compound; case; theory; remark; result
gaseous BH3(OMe2)⁻; doublet, in loosely held pieces, anion of: (dimethyl ether)trihydridoboron; ωB97X-D3(BJ); the ion is at best metastable; ZPE correction 2.856 eV
second transition state in the aqueous oxidation of the Ge-Si bond of GeH(SiH3)(OH)-SiH3 (a cluster model of SiGe) by H2O2; "3 further explicit waters, etchant at 1 mol/L, multistep oxidation; at this point: Ge-Si breaks"; B3LYP-D4/C-PCM; -; "length of the Ge–Si bond to the leaving group 2.627 Å; imaginary-mode frequency νi (magnitude) 155 cm^-1"
SiO₂(101) (α-cristobalite) with a surface hydroxyl density of 4.9 nm⁻² in the form of single silanols; "etch step (*NH)(*O)2SiF + CH3F(g) → (*O)2SiF2···*NH(CH3) (CH3F adding across the Si-N back bond; NH in place of one of the site's O neighbours), 1.63 nm² surface cell"; ωB97M-V//r²SCAN+rVV10 with a CCSD(T) cluster correction; r2SCAN+rVV10 missed its lab check on barriers; "ΔE‡ relative to the adsorbed state 2.82 eV; relative energy of the transition state, with the separated reactants as zero 2.49 eV; backward reaction barrier 3.01 eV"
gaseous BH(SiH3); name: hydrido(silyl)boron; ωB97M-V//ωB97X-D3(BJ); not checked against measurements; IP_ad 7.45 eV